According to DFT-r2SCAN, Zr4GeC2Sb in P-6m2 has a n(Zr 4d) per atom summed over filled states of 3.0, a n(Ge 4s) per atom summed over filled states of 1.5, an occupied Ge 4s band centre relative to EF of -8.57 eV, a n(Ge 4p) per atom summed over filled states of 2.8, an occupied Ge 4p band centre relative to EF of -2.58 eV and a n(C 2p) per atom summed over filled states of 3.3.

According to DFT-r2SCAN, Cu6Zn3Ga2 in C2/m has a n(Cu 3d) per atom summed over filled states of 9.8, an occupied Cu 3d band centre relative to EF of -3.33 eV, a n(Zn 3d) per atom summed over filled states of 10, an occupied Zn 3d band centre relative to EF of -7.81 eV, a n(Ga 4s) per atom summed over filled states of 1.5 and an occupied Ga 4s band centre relative to EF of -7.00 eV.

According to r²SCAN+rVV10, Tl3LaCe2Se6 in C2/m has a n(Ce 5d) per atom summed over filled states of 1.7, a n(Ce 4f) per atom summed over filled states of 1.2, a normalized first moment of the occupied Ce 4f projected density of states about the VBM of -0.19 eV, a n(Se 4p) per atom summed over filled states of 4.6 and a normalized first moment of the occupied Se 4p projected density of states about the VBM of -2.70 eV.

According to r²SCAN+U, elpasolite Cs2NaCeCl6 has a n(Cs 5p) per atom summed over filled states of 6.0, a normalized first moment of the occupied Cs 5p projected density of states about the VBM of -8.22 eV, a n(Ce 5d) per atom summed over filled states of 1.6, a n(Ce 4f) per atom summed over filled states of 1.2, a normalized first moment of the occupied Ce 4f projected density of states about the VBM of -0.27 eV and a n(Cl 3p) per atom summed over filled states of 5.6.

According to r²SCAN+rVV10, C8H5BrN4 in P2_1/c has a n(C 2p) per atom summed over filled states of 2.6, a normalized first moment of the occupied C 2p projected density of states about the VBM of -5.52 eV, a n(H 1s) per atom summed over filled states of 0.7, a normalized first moment of the occupied H 1s projected density of states about the VBM of -6.18 eV, a n(N 2p) per atom summed over filled states of 3.6 and a normalized first moment of the occupied N 2p projected density of states about the VBM of -3.75 eV.

At the DFT-r2SCAN level, La2IrZn in Amm2 shows a n(Zn 3d) per atom summed over filled states of 9.9 and an occupied Zn 3d band centre relative to EF of -7.37 eV.

According to r²SCAN+rVV10, LiAuIn2Te4 in I-42m has a n(Au 5d) per atom summed over filled states of 9.8, a normalized first moment of the occupied Au 5d projected density of states about the VBM of -3.48 eV, a n(In 5s) per atom summed over filled states of 1.1, a normalized first moment of the occupied In 5s projected density of states about the VBM of -6.15 eV, a n(In 5p) per atom summed over filled states of 1.7 and a n(Te 5s) per atom summed over filled states of 1.7.

According to DFT-r2SCAN, Ta7Mo in R-3m has a n(Ta 5d) per atom summed over filled states of 4.0, an occupied Ta 5d band centre relative to EF of -1.81 eV, a n(Mo 4d) per atom summed over filled states of 5.3 and an occupied Mo 4d band centre relative to EF of -1.90 eV.

According to r²SCAN+rVV10, Cs2KIrCl6 in Fm-3m has a n(Cs 5p) per atom summed over filled states of 6.0, a normalized first moment of the occupied Cs 5p projected density of states about the VBM of -7.36 eV, a n(K 3p) per atom summed over filled states of 6.0, a normalized first moment of the occupied K 3p projected density of states about the VBM of -12.88 eV, a n(Ir 5d) per atom summed over filled states of 7.4 and a normalized first moment of the occupied Ir 5d projected density of states about the VBM of -2.10 eV.

According to r²SCAN+U, Bi2CoTiO6 in R3 has a n(Ti 3d) per atom summed over filled states of 1.9, a normalized first moment of the occupied Ti 3d projected density of states about the VBM of -3.66 eV, a n(O 2p) per atom summed over filled states of 5.0 and a normalized first moment of the occupied O 2p projected density of states about the VBM of -3.06 eV.

According to DFT-r2SCAN, LaNiCuGa in R3m has a n(Cu 3d) per atom summed over filled states of 9.7, an occupied Cu 3d band centre relative to EF of -3.44 eV, a n(Ga 4s) per atom summed over filled states of 1.2, an occupied Ga 4s band centre relative to EF of -7.02 eV, a n(Ga 4p) per atom summed over filled states of 2.6 and an occupied Ga 4p band centre relative to EF of -2.72 eV.

According to DFT-r2SCAN, LaPdGa3Ge in I4mm has a n(La 5d) per atom summed over filled states of 2.2, an occupied La 5d band centre relative to EF of -2.74 eV, a n(La 4f) per atom summed over filled states of 0.2, an occupied La 4f band centre relative to EF of -1.49 eV, a n(Pd 4d) per atom summed over filled states of 9.2 and an occupied Pd 4d band centre relative to EF of -4.00 eV.